Cr3B2 (No. 127); DFT-HSE06 (remark: doubtful: it includes the strain energy of another functional's geometry); formation energy per atom 0.2 eV/atom
Nb3IrPt2 (P4/mmm); DFT-HSE06 (remark: doubtful: it includes the strain energy of another functional's geometry); formation energy per atom -0.7 eV/atom
Cu2In2SiGeSe8 (No. 5); DFT-r2SCAN; formation energy per atom -0.5 eV/atom
LuAgSn (No. 186); SOGGA (remark: doubtful: it includes the strain energy of another functional's geometry); formation energy per atom -0.6 eV/atom
Au5Cu2 (C2/c); DFT-PBEsol; formation energy per atom 0.0 eV/atom
orthorhombic La2CoO4 (No. 64); DFT-PBEsol (remark: doubtful); formation energy per atom -2.7 eV/atom
Ca3Hg2P4 (C2/m); PET-OMAD-S (machine-learned potential); formation energy per atom -0.7 eV/atom
Ag5Se (No. 189); DFT-r2SCAN; formation energy per atom 0.0 eV/atom